Simulation summary

[B1WC] ordered NaBa0.5Sr0.5BO3 (space group Cm) (remark: doubtful: it includes the strain energy of another functional's geometry): mixing enthalpy with respect to C2/m NaBaBO3 and C2/m NaSrBO3 = 4.289 meV atom⁻¹